Compound & Space group & Case & Method & Remark & Result \\
\hline
orthorhombic B5N4P & Imm2 & - & DFT-r2SCAN & without LO-TO splitting & highest zone-center phonon 1140 cm-1 \\
HfTi2S6 & P-31m & -1.5% biaxial strain in the (0001) plane & r²SCAN+D3(BJ) & - & theoretical band gap 0.3 eV \\